amorphous InGaZnO4 with 6.9 OH per nm², band of the symmetric Si-Cl stretch of Cl bonded to Si (the 2nd highest in wavenumber of 3 such; one mode per cell) at the reacting site after the step O-H* + Si2Cl6 → O-Si(SiCl3)Cl2* + HCl (SiCl3 = trichlorosilyl), 1.2 nm² cell by rev-vdW-DF2 (remark: not checked against measurements; one small patch, and a learned potential made the glass; the product may have lower forms) => out-of-plane IR intensity per cell 15 km/mol
amorphous indium gallium zinc oxide with an atomic ratio of In:Ga:Zn = 2:1:3, Zn atom (bonded to 4 O at 1.92 to 2.00 Å), defect-free quenched configuration #7 by HSE06 on r2SCAN geometries (remark: such values missed their lab check; a learned potential made the glass) => ⁶⁷Zn quadrupolar coupling constant C_Q -13.0 MHz
clean 2×1-reconstructed Ge(001) surface, band of the antisymmetric As-H stretch of AsH2 bonded to Ge (one mode per cell) at the reacting site after the step AsH3(g) → AsH2* + H* (at the two atoms of one dimer (bare Ge and bare Ge)), 2.6 nm² surface cell by r2SCAN+rVV10 (remark: the product may have lower forms) => average length of the bonds undergoing the stretching vibration 1.525 Å, axial component of the bond's Cartesian interatomic force constant 16.5 eV/Å²
gas-phase abstraction Ti(N(CH3)2)2Cl2 + H → Ti(CH3NCH2)(N(CH3)2)Cl2 + H2 by PW6B95-D3(BJ)//ωB97X-D3(BJ) (remark: the same calculation in ωB97M-V missed its lab check on transition metals' reaction enthalpies) => heat of reaction ΔH at 298 K -114.3 kJ mol⁻¹
zinc-blende ZnS, silicon substituting for sulfur by DD-RSH-CAM => charge-state transition level (0/−) referenced to the VBM 2.36 eV, charge-state transition level (0/−) under the CBM 1.74 eV, charge-state transition level (−/2−) referenced to the VBM 3.15 eV, charge-state transition level (−/2−) under the CBM 0.94 eV
(0001)-oriented α-Al₂O₃ with a hydroxylated surface (15.3 bridging OH sites/nm²), band of the O-H stretch of weakly hydrogen-bonded OH bonded to two Al (the lower in wavenumber of 2 such; one mode per cell) at the reacting site before the step O-SiMe3* + Al2Me6 → O-Al2Me5* + SiMe4 (earlier: SiMe3(NMe2) binds at O-H and loses NMe2 as HNMe2), 1.4 nm² surface cell by rev-vdW-DF2 (remark: such values missed their lab check in r2SCAN+rVV10) => harmonic vibrational wavenumber ν̃ 3719 cm⁻¹
cubic yttria, pair made of calcium substituting for yttrium and zirconium substituting for yttrium, charge +1, spin 1/2, on the Y site with 6 O at a mean 2.28 Å and the Y site with 6 O at a mean 2.28 Å, about C1 symmetry, nucleus: O with 3 Y at 2.30 to 2.54 Å and 1 Ca at 2.50 Å, with the most spin by DFT-HSE06 => p-orbital spin population in the atom's PAW sphere 0.633 electrons
Al-doped m-ZrO₂ (P21/c, 12.5% cation substitution, 3.12% of O sites vacant for charge compensation, dopants filling successive cation planes normal to the polar-phase c axis), unstrained Zr₂₈Al₄O₆₂ supercell by r2SCAN+rVV10 (remark: not checked against measurements; the monoclinic phase is strongly distorted) => smallest pseudocubic lattice constant 5.098 Å, median of the three pseudocubic lattice parameters 5.141 Å, longest pseudocubic lattice constant 5.332 Å
bare cubic TaN(100), distorted, surface N atom (bonded to 4 Ta, and to Si of the adsorbate; 0.3 Å above the adsorbate-free surface's top heavy atom) beside reacted SiH3Cl (split into SiH2 (on N and Ta), H (on Ta) and Cl (on Ta)), coverage 0.65 per nm² by r2SCAN ΔSCF on r2SCAN+rVV10 geometries (remark: its lab check passed, but had no case like this; the thin slab distorts; the surface is metastable, as it has a lower form; the slab is probably too thin, so it may be 0.4 eV off; other products may be lower) => N 1s core-level binding energy (CLBE, Fermi-level reference, aligned to one measured peak) 397.82 eV, ΔE_B(N 1s) relative to the substrate line -0.61 eV, initial-state contribution to the N 1s core-level shift relative to the substrate peak -0.85 eV, final-state contribution to the N 1s core-level shift relative to the substrate peak 0.24 eV
anatase titania (I4₁/amd, No. 141), pair made of nitrogen substituting for oxygen and yttrium substituting for titanium, charge +1, spin 1/2, about Cs symmetry, nucleus: N with 1 O at 1.34 Å, 2 Ti at 1.98 to 2.13 Å and 1 Y at 2.42 Å, part of the defect and with the most spin by DFT-HSE06 (remark: the sign means little, as η is near 1) => ¹⁴N quadrupole coupling constant e²qQ/h -4.56 MHz, EFG asymmetry parameter η 0.92
AlP:C (F-43m, N_C = 7.6×10²⁰ cm⁻³, 3.12% of Al sites), periodically doped with neutral impurities, r2SCAN cell parameters from before doping, excluding SOC by DFT-r2SCAN (remark: not checked against measurements) => folding-corrected conduction band slope dE/dk relative to the undoped band's, at the energy one electron per dopant would fill up to 0.82, spectral weight of the unfolded conduction band at the hypothetical E_F for n = N_dopant 65 %, proportion of conduction-band wavefunction weight on C sites at E_F assuming one electron per dopant 9.0 %, host CB weight on the substitution site before doping (at E_F for one electron per dopant) 1.6 %
amorphous indium gallium zinc oxide with an atomic ratio of In:Ga:Zn = 3:1:2, O atom (bonded to 2 In, 1 Ga and 1 Zn; to 1 In, 1 Ga and 1 Zn without the defect; 3.44 Å from the defect) at an O vacancy with one H 2.1 Å away (charge -1; as H on metal; the missing O was bonded to 3 In; the metals nearest to the vacant site are In at 1.8 Å, In at 2.1 Å, In at 2.5 Å, In at 3.7 Å and In at 3.7 Å) by HSE06 on r2SCAN geometries (remark: such values missed their lab check; a learned potential made the glass; the structure isn't a minimum in HSE06; it may ionize in a larger cell; metals trap two of the electrons, and in HSE06 such forms are almost never as stable as charge +1) => ¹⁷O quadrupolar coupling constant C_Q -2.97 MHz
wurtzite gallium(III) nitride, pair made of fluorine substituting for nitrogen and scandium substituting for gallium, charge +2, atom: N with 3 Ga at 1.94 to 1.96 Å and 1 Sc at 2.05 Å, 2.0 Å from the defect by r2SCAN ΔSCF (remark: such values missed their lab check) => N 1s BE shift vs. pristine crystal 0.44 eV, initial-state term of ΔE_B(N 1s) (defective minus perfect crystal) 0.43 eV, screening contribution to the N 1s binding-energy shift with respect to the pristine crystal 0.01 eV
wurtzite AlN (P63mc), Co on Al's site, charge +1, 5 unpaired electrons, no free-carrier scattering, 1e20 defects/cm³ by r2SCAN + T-matrix and Boltzmann transport (remark: this method missed its lab check on dopants that give free carriers; the defect's scattering is probably a little low; leaves out scattering by the defect's spin or reorientation) => mean phonon-defect scattering rate τ⁻¹ at a frequency of 2 THz 0.29 ns⁻¹, mean phonon-defect scattering rate τ⁻¹ at a frequency of 3 THz 1.8 ns⁻¹, mean phonon-defect scattering rate τ⁻¹ at a frequency of 4 THz 7.9 ns⁻¹, mean phonon-defect scattering rate τ⁻¹ at a frequency of 6 THz 120 ns⁻¹, mean phonon-defect scattering rate τ⁻¹ at a frequency of 8 THz 81 ns⁻¹, mean phonon-defect scattering rate τ⁻¹ at a frequency of 12 THz 95 ns⁻¹
amorphous indium gallium zinc oxide with an atomic ratio of In:Ga:Zn = 1:4:1, Zn atom (bonded to 4 O; 3.57 Å from the defect) at an O vacancy with one H 2.0 Å away (charge -1; as H on metal; the missing O was bonded to 1 In and 2 Ga; the metals nearest to the vacant site are Ga at 1.5 Å, In at 1.6 Å, Ga at 2.3 Å, Ga at 3.3 Å and Zn at 3.6 Å) by DFT-r2SCAN (remark: such values missed their lab check; a learned potential made the glass; metals trap two of the electrons, and in HSE06 such forms are almost never as stable as charge +1) => ⁶⁷Zn quadrupolar coupling constant C_Q 30.9 MHz, EFG asymmetry parameter η 0.39
H₃PO₄-mediated Ga–P bond scission in the GaP model cluster Ga(OH)₂(H₂O)-PH₂ in water, 1 extra explicit water, etchant concentration 1 mol dm⁻³, route on which the metal binds the new group first by ωB97M-V/SMD//B3LYP-D4 (remark: this method missed its lab check; the metal has fewer neighbors than in many solids, so may react far more easily than its film; the metal may hold too few waters; ωB97M-V's barriers on metals are below measured ones) => electronic part (gas phase) of the Gibbs activation barrier at 25 °C 9.7 kJ mol⁻¹, ΔΔG‡_solv (continuum model, 25 °C) 71.4 kJ mol⁻¹, ΔZPE‡ at 25 °C -17.0 kJ mol⁻¹, thermal enthalpy part of the Gibbs energy barrier at 25 °C 0.0 kJ mol⁻¹, activation entropy term −TΔS‡ at 25 °C -0.6 kJ mol⁻¹